| crystal | space group | system | experiment | theory | remark | result |
|---|---|---|---|---|---|---|
| K3MnCl5 | I4/mcm | - | - | GGA-PBEsol | - | enthalpy of formation -1.69 eV per atom |
| BiPTe2S4 | P1 | - | - | r²SCAN | doubtful | direction-averaged hole mass mh (harmonic mean) 0.994 m₀ |
| Pb2NbIrO6 | Fm-3m | on the lattice of Ba2NbIrO6 | - | SevenNet-l3i5 (machine-learned potential) | - | VRH shear modulus G 57.46 GPa; polycrystalline Young's modulus (Hill) 155.1 GPa; C11 278.2 GPa; C12 118.1 GPa; C44 45.90 GPa; Hill-averaged Poisson ratio 0.349 |
| double perovskite SmNaCs2Cl6 | - | at p = 2 GPa | - | PBEsol+SOC | - | highest spin moment of any atom 4.964 μ_B; largest magnitude of the atomic orbital moment μL 2.420 μ_B |
| ordered Cd0.25Hg0.5Zn0.25Te | I-4 | -0.8% (001) biaxial strain | - | Stillinger-Weber (force field) | - | strain energy per atom 0.739 meV per atom; average of the two in-plane principal stresses (tension taken as positive) -0.458 GPa |
| KCdCO3H | P-6m2 | - | - | r²SCAN | - | electron effective mass m* 0.37 m₀ |
| Mg3Cd4S2Se5 | R3m | +2.4% (11-20) biaxial strain | - | GGA-PBEsol | - | theoretical bandgap 0.00 eV |
| ordered Sn0.5Ge0.5S0.5Se0.5 | P2/m | - | - | AM05 | - | V/N 23.4 Å^3/atom |
| ordered Ni3Si0.5Ge0.5 | P4/mmm | -1% [100] uniaxial strain | - | PET-OMat-S (machine-learned potential) | - | V/N 11.0 Å^3/atom |
| tetragonal WO3 | P4/ncc | uniaxial ε_[100] = +3.6%, ε⊥ = 0 | unstrained WO3 (P21/c): electron mass 0.9 m_e (298 K, approximate value) | optB88-vdW | - | electron effective mass m* 0.23 m₀ |
| barium chromium sulfide (BaCrS2) | P4/nmm | up-up-down-down magnetic structure | - | WC | - | net magnetic moment μ 0.00 μB/atom |
| scandium copper hafnium selenide (ScCuHfSe4) | Imma | - | - | MACE-MPA-0+D3(BJ) (machine-learned potential) | without LO-TO splitting | top zone-centre optical mode 265 cm-1 |